According to LDA, Tl2SbBi [P4/mmm] has an atomic volume of 28.9 Å3/atom.

At the rVV10 level, MoPBr [P-6m2] shows a formation energy per atom of -0.06 eV atom⁻¹.